Computed values

| Formula | Symmetry | System | Functional | Substitution energy [eV] |
|---|---|---|---|---|
| Hf3Ti2N5 | I4/mmm | Sn substituting for Hf (site 2 of 2), 1 in 15 | DFT (PBEsol) | 6.4 |